Relaxed structures from a DFT study of Y on Hf's site next to Zr on Hf's site in HfO2 (P21/c)

They can include metastable forms, forms that only their symmetry keeps from distorting, and reference structures, such as a clean host or a free molecule. Many lattices were held, and may come from another functional. Learned potentials proposed many of the starting structures, and made any amorphous part.

A supercell with the defect (46 Hf, 96 O, 1 Y and 1 Zr atoms, charge +1, net moment 2 μB), relaxed in HSE06:
144
Lattice="-4.2489 10.3633 -5.2169 4.2489 10.3633 5.2169 11.0918 -5.1816 -5.2374" pbc="T T T"
Y 7.699 5.342 -8.969
O 6.16 6.569 -7.856
O 6.55 3.785 -7.706
O 6.643 9.07 -7.723
O 8.496 0.918 -7.066
O 3.344 6.046 -7.028
O 8.464 11.213 -7.024
O 8.638 6.157 -6.95
Hf 5.058 4.966 -6.751
Hf 5.058 10.162 -6.761
Hf 7.235 2.349 -6.352
Hf 2.201 7.564 -6.319
Hf 7.208 7.634 -6.268
O 8.933 3.633 -6.142
O 9.026 8.576 -6.093
O 9 -1.688 -6.015
O 3.898 3.456 -6.029
O 3.914 8.643 -6.028
O -1.281 8.76 -5.871
O 10.804 -3.879 -5.401
O 5.737 1.25 -5.359
O 10.842 1.281 -5.356
O 10.853 11.598 -5.351
O 0.627 6.439 -5.339
O 5.713 6.428 -5.307
O 10.906 6.444 -5.319
O 0.654 11.611 -5.347
O 5.724 11.61 -5.342
O 6.211 3.92 -5.118
O 1.1 9.093 -5.11
O 6.21 9.1 -5.114
O 8.068 1.747 -4.479
O 2.919 6.911 -4.413
O 8.027 6.906 -4.438
O -2.125 12.118 -4.437
O 2.947 12.088 -4.437
O 8.022 12.081 -4.43
Hf 9.759 7.972 -4.152
Zr -0.456 13.185 -4.15
Hf 4.656 13.177 -4.15
Hf 9.726 13.159 -4.163
Hf 9.766 -2.375 -4.146
Hf 4.646 2.803 -4.147
Hf 9.792 2.777 -4.122
Hf -0.412 7.903 -4.141
Hf 4.634 7.975 -4.123
Hf 6.877 0.224 -3.718
Hf 11.993 0.214 -3.708
Hf 1.78 5.372 -3.695
Hf 6.867 5.387 -3.707
Hf 12.007 5.414 -3.685
Hf 1.795 10.581 -3.721
Hf 6.858 10.582 -3.696
Hf 11.988 10.568 -3.717
Hf 6.867 15.765 -3.713
O 8.606 4.308 -3.478
O 8.583 9.483 -3.452
O 8.588 -0.856 -3.428
O 3.491 4.309 -3.421
O 3.494 9.507 -3.424
O 3.472 14.665 -3.411
O 8.581 14.697 -3.441
O -1.675 9.218 -3.091
O 10.41 11.665 -2.752
O 5.307 1.334 -2.744
O 10.411 1.353 -2.741
O 0.217 6.49 -2.716
O 5.306 6.517 -2.717
O 10.412 6.517 -2.742
O 0.186 11.652 -2.72
O 5.302 11.703 -2.729
O 5.304 16.891 -2.734
O 5.792 -1.322 -2.504
O 0.674 3.846 -2.493
O 5.796 3.847 -2.514
O 10.893 3.845 -2.524
O 0.758 9.012 -2.504
O 5.782 9.028 -2.505
O 10.892 9.021 -2.515
O 0.686 14.206 -2.49
O 5.785 14.215 -2.511
O 2.516 0.891 -1.823
O 7.618 0.892 -1.846
O 2.525 6.042 -1.813
O 7.619 6.047 -1.834
O 12.721 6.062 -1.827
O 2.497 11.24 -1.816
O 7.614 11.23 -1.832
O 2.538 16.465 -1.84
Hf 9.334 4.973 -1.55
Hf 9.321 10.132 -1.555
Hf 4.217 -0.21 -1.525
Hf -0.903 4.963 -1.521
Hf 4.247 4.966 -1.528
Hf -0.674 10.151 -1.478
Hf 4.225 10.154 -1.525
Hf -0.893 15.329 -1.533
Hf 4.227 15.335 -1.546
Hf 1.337 2.378 -1.078
Hf 6.445 2.387 -1.103
Hf 11.541 2.376 -1.096
Hf 1.374 7.521 -1.084
Hf 6.442 7.553 -1.094
Hf 11.552 7.567 -1.09
Hf 6.438 12.735 -1.095
Hf 1.364 12.767 -1.069
Hf 1.312 17.92 -1.074
O 3.056 3.483 -0.825
O 8.166 3.464 -0.829
O 13.217 3.474 -0.827
O 3.055 8.646 -0.8
O 8.151 8.646 -0.813
O 3.048 13.854 -0.788
O 4.874 6.445 -0.107
O 9.989 6.438 -0.134
O 4.873 11.623 -0.122
O 0.161 19.388 0.036
O 0.239 3.941 0.121
O 5.381 3.941 0.09
O 10.46 3.928 0.093
O 0.233 9.092 0.109
O 5.36 9.109 0.103
O 10.456 9.112 0.099
O 0.221 14.279 0.111
O 5.364 14.288 0.106
O 2.07 6.907 0.806
O 7.197 6.886 0.77
O 12.291 6.916 0.797
O 2.095 12.087 0.806
O 7.193 12.062 0.779
O 2.104 17.207 0.764
Hf 3.802 7.991 1.085
Hf 8.899 7.989 1.072
Hf 3.806 13.171 1.095
Hf 6.019 5.409 1.521
Hf 6.01 10.576 1.523
O 2.626 4.346 1.794
O 7.704 9.448 1.846
O 2.611 9.489 1.808
O 2.603 14.654 1.831
O 4.44 6.509 2.504
O 4.455 11.689 2.484
O 4.926 9.025 2.703
Hf 3.35 10.142 3.687
